First-principles data

In3PSb2 in Imm2 by PBEsol => Debye temperature from elastic constants 218.8 K
Al2BP3 in I-4m2 by PBEsol (remark: without LO-TO splitting) => highest phonon wavenumber at q = 0 (without LO–TO splitting) 640 cm⁻¹